First-principles data

At the HSE06 level, orthorhombic NbO2Br (space group Pnma) shows a theoretical smallest valence-to-conduction band separation at the same k-point of 2.83 eV.

At the HSE06 level, LaPtSb (space group F-43m) shows a theoretical smallest valence-to-conduction band separation at the same k-point of 0.78 eV.

According to HSE06, orthorhombic RbCdBr3 (space group Pnma) has a theoretical smallest valence-to-conduction band separation at the same k-point of 4.20 eV.

At the r2SCAN level, BiHfF7 (space group P21) shows a theoretical smallest valence-to-conduction band separation at the same k-point of 6.24 eV.